Computed values

## Ge1 La6 Zn23 in #225
r2SCAN meta-GGA results
L* (CIELAB colour): 85
CIELAB red-green coordinate a*: -2
b* coordinate in CIELAB colour space: 2
chroma (C*_ab): 3

## Ag2 Au4 Zn1 in #65
r2SCAN meta-GGA results
L* (CIELAB colour): 92
CIELAB red-green coordinate a*: -1
b* coordinate in CIELAB colour space: 19
chroma (C*_ab): 19